First-principles data

1. Ca2RhGeSn (space group C2/m), (010) surface, 8.8 Å film: DFT-PBEsol work function 3.42 eV
2. La2Cu2O5 (space group Pbam), (010) surface, 5.2 Å film: r2SCAN+D3(BJ) density of states N(E) averaged over approximately EF ± 0.2 eV 0.304 states/eV per atom
3. B5N3As2 (space group Cm): DFT (LDA) (remark: doubtful: it includes the strain energy of another functional's geometry) heat of formation -0.38 eV per atom
4. Pd4Au(0 0 1) surface (space group Immm), 6.9 Å film: DFT-HSE06 density of states N(E) averaged over approximately EF ± 0.2 eV 0.815 states/eV per atom
5. LaPdNiGe2 (space group P4/nmm): DFT-r2SCAN average volume per atom 18.1 A^3/atom
6. Y4AgSeS2 (space group P2/m), neutral Ag_{Se} center, 32-atom cell, from the pure elements: DFT-PBEsol ΔEf 3.49 eV
7. ZrTeS4 (space group C2/m), freestanding sheet, 2 layers: DFT (LDA) hole effective mass mh* harmonically averaged over directions 0.216 m_0
8. RhSbO4(0 1 0) surface (space group P21/c), 9.2 Å film: DFT-HSE06 computed direct gap Eg,dir 2.225 eV
9. Ga4BAs3Sb2 (space group R3m), (11-20) surface, 8.0 Å film: vdW-DF3-opt2 ionization potential 4.96 eV
10. Tl2CdGeSe4(0 0 1) surface (space group I-42m), 13.4 Å film: r2SCAN+rVV10+SOC surface formation energy 0.90 J m-2
11. Ta2Co3Al3 (space group P-4m2), Ga_{Co} center (next to 4 Al, 4 Co and 4 Ta), 1 in 12: PET-OMat-S (machine-learned potential) energy of substitution -0.29 eV
12. Zr2TiO6(1 0 1) surface (space group P42/mnm), 8.5 Å film: HISS (remark: doubtful: it includes the strain energy of another functional's geometry) surface formation energy 1.29 J m-2
13. In2GaAlP4 (space group Pc), neutral Al vacancy, 32-atom cell, from the pure elements: DFT (LDA) (remark: doubtful: it includes the strain energy of another functional's geometry) ΔEf 3.88 eV
14. wurtzite-stannite Cu2ZnSiSe4, Bi_{Se} center (site 3 of 3), 1 in 16: DFT-HSE06 (remark: doubtful) computed largest Eg near the Fermi energy 0.795 eV [experiment: undoped Cu2ZnSiSe4 (orthorhombic, wurtzite-derived, Pmn21): band gap = 2.2 eV]
15. Mg2PdBi (space group P4/mmm): DFT-r2SCAN length of lattice vector a 3.324 Å, c 7.592 Å, density 7.206 g/cm^3, mean nearest-neighbour distance 2.905 Å, shortest interatomic contact 2.770 Å
16. Ti5Pt3 (space group Cmmm), neutral V_{Pt} center (next to 4 Pt and 8 Ti), 32-atom cell: DFT-HSE06 density of states N(E) averaged over approximately EF ± 0.4 eV 0.846 states/eV per atom
17. L12 AuCu3 (space group Pm-3m), Sc_{Au} center, 1 in 8: DFT-PBEsol (remark: doubtful) energy of substitution -0.31 eV
18. MnRuCoSn (space group F-43m), neutral Co_{Ru} center, 32-atom cell: DFT-PBEsol density of states N(E) averaged over approximately EF ± 0.4 eV 0.719 states/eV per atom, spin polarization near EF 60.66 %, M_tot per cell 33.68 μ_B, maximum site-projected spin moment 3.238 μ_B
19. FeCoNi2 (space group P-3m1), (11-20) surface, 4.9 Å film: MEAM (force field) surface formation energy 2.07 J m-2
20. FrLiMgTe2(1 0 0) surface (space group I-4m2), 6.9 Å film: DFT-r2SCAN (remark: doubtful: the cells may differ in a second way, such as a distortion that only some of them made, so their differences needn't come from the stated change) conduction band minimum below the vacuum level 2.72 eV
21. Ti5ZnGa2 (space group C2/m): SOGGA density of states N(E) averaged over approximately EF ± 0.4 eV 0.991 states/eV per atom
22. Mg2CdZn2Se5 (space group P1), neutral Zn-on-Se antisite (next to 1 Cd and 3 Mg), 30-atom cell: DFT-PBEsol (remark: doubtful: the moment doesn't fit the electron count, so bands are partly filled on this k-mesh) M_tot per cell 1.875 μ_B, maximum site-projected spin moment 0.244 μ_B
23. Pd7Cu2 (space group C2/m): DFT-HSE06 heat of formation -0.11 eV per atom
24. CaMgZn2Al (space group I-4m2): SevenNet-l3i5 (machine-learned potential) Voigt–Reuss–Hill shear modulus 17.99 GPa, Hill Young's modulus EH 47.89 GPa, stiffness matrix element C11 59.43 GPa, stiffness matrix element C12 45.46 GPa, stiffness matrix element C13 34.17 GPa, stiffness matrix element C33 78.90 GPa